Computed values

PBEsol run on monoclinic HfO4Zr [Pc], -0.5% biaxial strain in the (001) plane finished: energy difference ΔE with respect to the unstrained lattice = 0.904 meV atom⁻¹, average in-plane normal stress (+ tensile, − compressive) = -2.382 GPa